First-principles data

[DFT (PBEsol)] Sr2ZnPBi [P2_1/m]: G_VRH = 19.34 GPa, Young's modulus (Voigt–Reuss–Hill average) = 48.84 GPa, Poisson's ratio (Hill) = 0.263, isotropic aggregate V_P = 3.358 km/s, v_t (polycrystal) = 1.905 km/s
[SevenNet-l3i5 (machine-learned potential)] BaMg2LaNi [P4/mmm]: G_VRH = 11.65 GPa, Young's modulus (Voigt–Reuss–Hill average) = 31.22 GPa, stiffness matrix element C11 = 51.46 GPa, stiffness matrix element C12 = 13.62 GPa, stiffness matrix element C13 = 20.90 GPa, stiffness matrix element C33 = 94.29 GPa
[PET-OMat-S (machine-learned potential)] L12-ordered CoNi3 (remark: doubtful: the cell is unstable against strain in DFT): G_VRH = 94.61 GPa, Young's modulus (Voigt–Reuss–Hill average) = 243.3 GPa, stiffness matrix element C11 = 266.9 GPa, stiffness matrix element C12 = 150.8 GPa, stiffness matrix element C44 = 131.2 GPa, Poisson's ratio (Hill) = 0.286
[MACE-MPA-0 (machine-learned potential)] MgWCo4Ga2 [P4/mmm]: G_VRH = 60.35 GPa, Young's modulus (Voigt–Reuss–Hill average) = 161.5 GPa, stiffness matrix element C11 = 295.4 GPa, stiffness matrix element C12 = 56.36 GPa, stiffness matrix element C13 = 140.9 GPa, stiffness matrix element C33 = 229.0 GPa
[PET-MAD-S 1.6 (machine-learned potential)] Au8Ge [I4/mmm]: G_VRH = 13.31 GPa, Young's modulus (Voigt–Reuss–Hill average) = 38.45 GPa, stiffness matrix element C11 = 130.9 GPa, stiffness matrix element C12 = 103.3 GPa, stiffness matrix element C13 = 107.0 GPa, stiffness matrix element C33 = 132.1 GPa
[PET-OMat-S (machine-learned potential)] In3Au2Co2Sb3 [P3m1]: G_VRH = 24.06 GPa, Young's modulus (Voigt–Reuss–Hill average) = 65.11 GPa, stiffness matrix element C11 = 104.4 GPa, stiffness matrix element C12 = 59.49 GPa, stiffness matrix element C13 = 58.78 GPa, stiffness matrix element C33 = 101.1 GPa
[PET-OMat-S+D3(BJ) (machine-learned potential)] ordered AlP0.75As0.25 [R3m]: G_VRH = 44.67 GPa, Young's modulus (Voigt–Reuss–Hill average) = 113.8 GPa, stiffness matrix element C11 = 152.4 GPa, stiffness matrix element C12 = 54.06 GPa, stiffness matrix element C13 = 44.58 GPa, stiffness matrix element C33 = 163.6 GPa
[MACE-MPA-0 (machine-learned potential)] SrPbO2 [P-3m1]: G_VRH = 24.92 GPa, Young's modulus (Voigt–Reuss–Hill average) = 67.45 GPa, stiffness matrix element C11 = 111.2 GPa, stiffness matrix element C12 = 77.63 GPa, stiffness matrix element C13 = 34.86 GPa, stiffness matrix element C33 = 174.7 GPa
[SevenNet-0 (machine-learned potential)] Zr3VSb2As2 [P-6m2]: G_VRH = 21.52 GPa, Young's modulus (Voigt–Reuss–Hill average) = 59.82 GPa, stiffness matrix element C11 = 103.0 GPa, stiffness matrix element C12 = 80.35 GPa, stiffness matrix element C13 = 85.56 GPa, stiffness matrix element C33 = 109.6 GPa
[PET-OMat-S (machine-learned potential)] TiTa4Re5 [P4/mmm]: G_VRH = 129.4 GPa, Young's modulus (Voigt–Reuss–Hill average) = 333.6 GPa, stiffness matrix element C11 = 457.9 GPa, stiffness matrix element C12 = 167.6 GPa, stiffness matrix element C13 = 165.9 GPa, stiffness matrix element C33 = 458.9 GPa
[PET-MAD-S 1.6 (machine-learned potential)] In5AlP6 [C2/m]: G_VRH = 45.90 GPa, Young's modulus (Voigt–Reuss–Hill average) = 114.1 GPa, Poisson's ratio (Hill) = 0.243, isotropic aggregate V_P = 4.975 km/s, v_t (polycrystal) = 2.898 km/s, Debye temperature from elastic wave velocities = 353.1 K
[SevenNet-0 (machine-learned potential)] Pt5Cu7 [Cm]: G_VRH = 46.58 GPa, Young's modulus (Voigt–Reuss–Hill average) = 128.5 GPa, Poisson's ratio (Hill) = 0.380, isotropic aggregate V_P = 4.055 km/s, v_t (polycrystal) = 1.787 km/s, Debye temperature from elastic wave velocities = 252.4 K
[PET-MAD-S 1.6 (machine-learned potential)] Sc4AgZn2Al [C2/m], ordered C2/m structure: G_VRH = 42.82 GPa, Young's modulus (Voigt–Reuss–Hill average) = 107.6 GPa, frequency of the highest optical mode at Γ in the computed cell = 290.5 cm-1, ΔE vs. R-3m order = -0.062 meV per atom, Poisson's ratio (Hill) = 0.257, isotropic aggregate V_P = 5.211 km/s
[DFT-LDA] CoI3 [C2/m]: G_VRH = 15.86 GPa, Young's modulus (Voigt–Reuss–Hill average) = 39.68 GPa, Poisson's ratio (Hill) = 0.251
[SevenNet-l3i5+D3(BJ) (machine-learned potential)] CaSnAs2O8 [C2/m]: G_VRH = 36.98 GPa, Young's modulus (Voigt–Reuss–Hill average) = 91.21 GPa, Poisson's ratio (Hill) = 0.233, isotropic aggregate V_P = 4.906 km/s, v_t (polycrystal) = 2.894 km/s, Debye temperature from elastic wave velocities = 399.2 K
[PET-OMAD-S (machine-learned potential)] Pd4AuIn [C2/m]: G_VRH = 49.65 GPa, Young's modulus (Voigt–Reuss–Hill average) = 135.5 GPa, Poisson's ratio (Hill) = 0.365, isotropic aggregate V_P = 4.224 km/s, v_t (polycrystal) = 1.950 km/s, Debye temperature from elastic wave velocities = 261.6 K
[PET-MAD-S 1.6 (machine-learned potential)] Mg3AlB8 [P6/mmm]: G_VRH = 116.3 GPa, Young's modulus (Voigt–Reuss–Hill average) = 270.6 GPa, stiffness matrix element C11 = 394.2 GPa, stiffness matrix element C12 = 72.41 GPa, stiffness matrix element C13 = 7.15 GPa, stiffness matrix element C33 = 277.3 GPa
[PET-MAD-S 1.6 (machine-learned potential)] Rb2AgLuF6 [Fm-3m]: G_VRH = 14.06 GPa, Young's modulus (Voigt–Reuss–Hill average) = 38.23 GPa, stiffness matrix element C11 = 79.88 GPa, stiffness matrix element C12 = 27.91 GPa, stiffness matrix element C44 = 9.09 GPa, Poisson's ratio (Hill) = 0.359
[MACE-MPA-0 (machine-learned potential)] Nb4VC4 [I4/m]: G_VRH = 132.8 GPa, Young's modulus (Voigt–Reuss–Hill average) = 333.4 GPa, stiffness matrix element C11 = 385.8 GPa, stiffness matrix element C12 = 124.2 GPa, stiffness matrix element C13 = 122.1 GPa, stiffness matrix element C33 = 561.6 GPa
[SevenNet-0 (machine-learned potential)] MgHg2S3 [Cc]: G_VRH = 13.58 GPa, Young's modulus (Voigt–Reuss–Hill average) = 37.31 GPa, Poisson's ratio (Hill) = 0.374, isotropic aggregate V_P = 3.466 km/s, v_t (polycrystal) = 1.556 km/s, Debye temperature from elastic wave velocities = 177.0 K
[DFT (PBEsol)] InAl2P3 [Imm2], using the InAl2As3 cell parameters: G_VRH = 38.74 GPa, Young's modulus (Voigt–Reuss–Hill average) = 91.37 GPa, Poisson's ratio (Hill) = 0.179, isotropic aggregate V_P = 5.792 km/s, v_t (polycrystal) = 3.621 km/s
[MACE-MPA-0 (machine-learned potential)] Be3Hg3SeTe5 [P3m1]: G_VRH = 17.15 GPa, Young's modulus (Voigt–Reuss–Hill average) = 45.92 GPa, stiffness matrix element C11 = 68.00 GPa, stiffness matrix element C12 = 34.62 GPa, stiffness matrix element C13 = 30.54 GPa, stiffness matrix element C33 = 105.6 GPa
[MACE-MPA-0 (machine-learned potential)] Ca2Ni3CuSiGe [P3m1]: G_VRH = 38.97 GPa, Young's modulus (Voigt–Reuss–Hill average) = 99.53 GPa, stiffness matrix element C11 = 186.8 GPa, stiffness matrix element C12 = 71.73 GPa, stiffness matrix element C13 = 26.77 GPa, stiffness matrix element C33 = 97.54 GPa
[MACE-MPA-0 (machine-learned potential)] CrCo [Pm-3m], using the CrAl cell parameters: G_VRH = 34.90 GPa, Young's modulus (Voigt–Reuss–Hill average) = 92.43 GPa, Poisson's ratio (Hill) = 0.324
[PET-OMat-S (machine-learned potential)] Ni4AgAl5 [P4/mmm]: G_VRH = 57.48 GPa, Young's modulus (Voigt–Reuss–Hill average) = 151.6 GPa, stiffness matrix element C11 = 188.0 GPa, stiffness matrix element C12 = 116.7 GPa, stiffness matrix element C13 = 120.1 GPa, stiffness matrix element C33 = 167.9 GPa
[DFT (PBEsol)] Rb3TeO3F3 [R3]: G_VRH = 13.73 GPa, Young's modulus (Voigt–Reuss–Hill average) = 36.14 GPa, stiffness matrix element C11 = 55.94 GPa, stiffness matrix element C12 = 29.30 GPa, stiffness matrix element C13 = 24.53 GPa
[PET-OMat-S (machine-learned potential)] MnCo7 [I4/mmm]: G_VRH = 49.18 GPa, Young's modulus (Voigt–Reuss–Hill average) = 134.5 GPa, stiffness matrix element C11 = 312.6 GPa, stiffness matrix element C12 = 36.02 GPa, stiffness matrix element C13 = 158.1 GPa, stiffness matrix element C33 = 189.1 GPa
[SevenNet-0 (machine-learned potential)] AgZnPO4 [I-4]: G_VRH = 17.93 GPa, Young's modulus (Voigt–Reuss–Hill average) = 48.15 GPa, stiffness matrix element C11 = 84.14 GPa, stiffness matrix element C12 = 55.42 GPa, stiffness matrix element C13 = 39.45 GPa, stiffness matrix element C33 = 50.94 GPa
[N12] KTlCl2 [R-3m]: G_VRH = 7.95 GPa, Young's modulus (Voigt–Reuss–Hill average) = 20.84 GPa, stiffness matrix element C11 = 28.23 GPa, stiffness matrix element C12 = 10.98 GPa, stiffness matrix element C13 = 15.18 GPa
[PET-MAD-S 1.6 (machine-learned potential)] ZnGa2Po4 [Ama2]: G_VRH = 16.68 GPa, Young's modulus (Voigt–Reuss–Hill average) = 42.44 GPa, frequency of the highest optical mode at Γ in the computed cell = 196.1 cm-1, ΔE vs. I-4 order = 9.786 meV per atom, Poisson's ratio (Hill) = 0.273, isotropic aggregate V_P = 2.675 km/s
[MACE-MPA-0 (machine-learned potential)] PbSi6CGe6 [R3m]: G_VRH = 31.69 GPa, Young's modulus (Voigt–Reuss–Hill average) = 82.78 GPa, stiffness matrix element C11 = 117.8 GPa, stiffness matrix element C12 = 45.46 GPa, stiffness matrix element C13 = 47.51 GPa, stiffness matrix element C33 = 124.4 GPa
[SevenNet-0 (machine-learned potential)] Ru2BiO6 [P-31m]: G_VRH = 24.49 GPa, Young's modulus (Voigt–Reuss–Hill average) = 68.02 GPa, stiffness matrix element C11 = 164.1 GPa, stiffness matrix element C12 = 116.6 GPa, stiffness matrix element C13 = 81.09 GPa, stiffness matrix element C33 = 97.36 GPa